Calculated properties

At the DFT-LDA level, LiAlC [P6_3/mmc, hexagonal] (remark: doubtful) shows a hole mass (harmonic mean over directions) of 0.698 m_e.
At the HSEsol level, Hf2S2TeSe [Pmc2_1, orthorhombic] shows a theoretical smallest direct gap of 0.506 eV.
According to DFT (PBEsol), Sc4AsTeSe3 [P1, triclinic] (ordered, space group Cm) has a volume of 22.5 Å³ per atom.
At the SG4 level, InAl2GaSb3As [Pm, monoclinic] (biaxially strained by -1% in the (001) plane) shows a volume of 28.2 Å³ per atom.
According to LAK, Pb5GeO8 [P-1, triclinic] (biaxially strained by +2% in the (001) plane) has a theoretical smallest direct gap of 2.661 eV.
At the DFT (PBEsol) level, InGaNSb [P3m1, trigonal] shows a density of 6.237 g/cm³, a mean distance to the nearest neighbour of 2.183 Å, a lattice constant a of 3.868 Å, a lattice constant c of 6.582 Å and a mean distance from the N site to its 4 nearest neighbours of 2.203 Å.
According to GAM, Ca2BiInS5 [Cmc21] (remark: doubtful: it includes the strain energy of another functional's geometry) has a formation energy of -0.91 eV per atom.
At the DFT (PBEsol) level, SmMgPO [R-3m] shows a formation energy of -1.85 eV per atom.